{"compound": "Rh2Hf2SiTe", "space_group": "P-4m2", "method": "r2SCAN", "volume [Å³/atom]": 19.3}
{"compound": "Hg2AgCsI6", "space_group": "P2_1", "method": "r²SCAN+rVV10", "volume [Å³/atom]": 40.4}
{"compound": "ZnKCs3Se3", "space_group": "P31c", "method": "r²SCAN+rVV10", "volume [Å³/atom]": 37.4}
{"compound": "GaNaS2", "space_group": "I-42d", "method": "r2SCAN", "volume [Å³/atom]": 22.8}
{"compound": "SrTlCs2Br5", "space_group": "I4/mcm", "method": "r2SCAN", "volume [Å³/atom]": 41.2}
{"compound": "Mn5Ni4F18", "space_group": "P321", "method": "HSE06", "volume [Å³/atom]": 12.1}
{"compound": "MgH2P2O5", "space_group": "Fdd2", "method": "PBE", "volume [Å³/atom]": 24.9}
{"compound": "IrRuNaO6", "space_group": "P312", "method": "r²SCAN+rVV10", "volume [Å³/atom]": 12.4}
{"compound": "InIr3Np2", "space_group": "P6_3/mmc", "method": "r2SCAN", "volume [Å³/atom]": 19.2}
{"compound": "Mn2TeO6", "space_group": "P4_2/mnm", "method": "r²SCAN+U", "volume [Å³/atom]": 11.0}
{"compound": "AlHg2AgSe4", "space_group": "I-42m", "method": "r²SCAN+rVV10", "volume [Å³/atom]": 26.6}
{"compound": "TiSi2O6", "space_group": "C2/c", "method": "r2SCAN", "volume [Å³/atom]": 11.6}
{"compound": "Tl2LuYO4", "space_group": "P3m1", "method": "r2SCAN", "volume [Å³/atom]": 17.3}
{"compound": "VMnI4", "space_group": "Imma", "method": "r²SCAN+rVV10", "volume [Å³/atom]": 32.5}
{"compound": "Si2O3F2", "space_group": "I-42d", "method": "r2SCAN", "volume [Å³/atom]": 25.5}
{"compound": "MnCoKF7", "space_group": "Imma", "method": "r²SCAN+U", "volume [Å³/atom]": 14.3}